Simulation summary

r2SCAN and HSE06 predicts that CuAlCr$_{4}$Se$_{8}$ [#216] has a highest thickness-shear piezoelectric coupling K² of 0.0 %, a highest e$_{31}$,f under substrate clamping of 0.01 C m⁻² and a maximum energy harvesting figure of merit of 0 GPa.

r2SCAN + spin-orbit coupling predicts that hole transport in Ba$_{2}$SiTe$_{4}$ [#11] has a Seebeck coefficient at 900 K and a carrier concentration of 1e+18 cm⁻³ of 616 μV K⁻¹, a Seebeck coefficient at 900 K and a carrier concentration of 1e+19 cm⁻³ of 421 μV K⁻¹, a Seebeck coefficient at 900 K and a carrier concentration of 1e+20 cm⁻³ of 232 μV K⁻¹ and a Seebeck coefficient at 900 K and a carrier concentration of 1e+21 cm⁻³ of 87 μV K⁻¹.

HSE06 + spin-orbit coupling predicts that electron transport in Ba$_{2}$P$_{7}$Br [#11] has a Seebeck coefficient at 900 K and a carrier concentration of 1e+18 cm⁻³ of -687 μV K⁻¹, a Seebeck coefficient at 900 K and a carrier concentration of 1e+19 cm⁻³ of -489 μV K⁻¹, a Seebeck coefficient at 900 K and a carrier concentration of 1e+20 cm⁻³ of -294 μV K⁻¹ and a Seebeck coefficient at 900 K and a carrier concentration of 1e+21 cm⁻³ of -120 μV K⁻¹.

PBEsol + spin-orbit coupling predicts that fluorite-type PtSn2 [Fm-3m] has a room-temperature resistivity of 15.0 micro-ohm cm.

r²SCAN gives Ag2Ga2Se3S [C2] (at 300 K) a frequency at 50% cumulative lattice thermal conductivity for 100 nm grains of 40 cm-1 and a frequency at 90% cumulative lattice thermal conductivity for 100 nm grains of 150 cm-1.

r2SCAN+rVV10 predicts that GaAl$_{2}$Te$_{3}$ [#12] (temp. 600 K) has a lattice thermal conductivity (k$_{L}$) of 2.6 W m⁻¹ K⁻¹, a lattice thermal conductivity without isotope scattering of 2.6 W m⁻¹ K⁻¹, a lattice thermal conductivity at a crystallite size of 100 nm of 1.8 W m⁻¹ K⁻¹, a phonon thermal diffusivity D$_{ph}$ of 2.0 mm²/s, a C$_{V}$ of 1.31 MJ/(m³ K) and an anharmonic phonon linewidth as a percentage of phonon frequency (weighted by heat capacity) of 2.1.

HSE06 + spin-orbit coupling predicts that Ag2HgSnTe2Se2 [No. 5] has a 300 K intrinsic carrier concentration of 4.8e+15 per cm³, a 600 K intrinsic carrier concentration of 3.5e+17 per cm³ and a 900 K intrinsic carrier concentration of 2.1e+18 per cm³.

HSE06 + spin-orbit coupling gives Mg$_{2}$Sn$_{2}$As$_{3}$P [#5] an undoped thermopower S at 900 K with relaxation time inversely proportional to the DOS of -814 μV K⁻¹.

HSE06 + spin-orbit coupling gives electron transport in Ca$_{2}$MgBiSb [#36] a Seebeck coefficient at 600 K and a carrier concentration of 1e+18 cm⁻³ of -308 μV K⁻¹, a Seebeck coefficient at 600 K and a carrier concentration of 1e+19 cm⁻³ of -273 μV K⁻¹ and a Seebeck coefficient at 600 K and a carrier concentration of 1e+20 cm⁻³ of -107 μV K⁻¹.

r²SCAN gives TaW [Fd-3m] a directionally averaged linear thermal expansion coefficient α$_{L}$ at 100 K of 3.9 ppm/K, a directionally averaged linear thermal expansion coefficient α$_{L}$ at 200 K of 5.2 ppm/K, a directionally averaged linear thermal expansion coefficient α$_{L}$ at 300 K of 5.5 ppm/K, a directionally averaged linear thermal expansion coefficient α$_{L}$ at 400 K of 5.6 ppm/K, a directionally averaged linear thermal expansion coefficient α$_{L}$ at 500 K of 5.7 ppm/K and a directionally averaged linear thermal expansion coefficient α$_{L}$ at 700 K of 5.8 ppm/K.

GGA-PBEsol gives GdTe3 [Cmcm] a room-temperature resistivity of 13.0 micro-ohm cm.

r²SCAN predicts that NbRhSn [#216] (remark: signs depend on the cell's orientation) has a purely electronic Pockels coefficient r41 of -1.48 pm/V.

r2SCAN + spin-orbit coupling predicts that hole transport in chalcopyrite-type zinc silicon phosphide has a (S²σ/τ)_max at T = 300 K subject to abs(S) ≥ 100 μV/K of 16 ×10¹⁰ W/(m K² s).

r2SCAN + spin-orbit coupling gives RuAsTe [#14] (remark: The undoped crystal's own electrons and holes change the coefficient by 10 μV/K or more up to 10¹⁹ per cm³ at 900 K, and the second set's often at heavier doping and lower temperature too. Those values hang on the gap, and on giving electrons and holes the same relaxation time. r2SCAN usually makes a gap too narrow. HSE06 gives these bands a gap of 1.60 eV) an intrinsic electrical conductivity divided by the relaxation time at 600 K of 0.00034 ×10¹⁸ per Ω m s and an intrinsic electrical conductivity divided by the relaxation time at 900 K of 0.022 ×10¹⁸ per Ω m s.

r2SCAN+U predicts that Sm$_{2}$Mo$_{2}$O$_{7}$ [#88] has a mean atomic volume of 12.9 Å³ per atom.

r²SCAN gives CdZnSeS [P3m1] a NLO coefficient d$_{powder}$ of 11.1 pm/V, a largest nonlinear optical coefficient d with fundamental and second harmonic polarised in the same direction of 20.4 pm/V and a Miller's delta of 0.096 pm/V.